Computed values

The (110) antiphase boundary in cubic SiC (F-43m) (after sliding sideways from the ideal structure, under 3% compressive strain along the plane's normal, counting the work against that constant stress) was studied in LDA on r2SCAN geometries (remark: not checked against measurements), where its planar fault energy equals 2205 mJ/m².
The (111) coherent twin boundary in cubic InAs (F-43m) (a rotation twin, with 10×10²⁰ free holes per cm³) was studied in PBEsol on r2SCAN geometries (remark: not checked against measurements), where its planar fault energy equals 15.6 mJ/m².
Within r2SCAN, the extrinsic SF on (0001) in hexagonal BN (P63mc) (remark: not checked against measurements) is found to have a planar fault energy of -345 mJ/m² and an unrelaxed fault energy of -320 mJ/m².
The intrinsic stacking fault on (111) in GaP (F-43m) was studied in PBEsol on r2SCAN geometries, where its planar fault energy equals 38.5 mJ/m².
Within PBEsol on r2SCAN geometries, the intrinsic stacking fault (ISF) on (111) in cubic InSb (F-43m) (under 2% compressive biaxial strain in the plane) (remark: not checked against measurements) is found to have a planar fault energy of 28.4 mJ/m².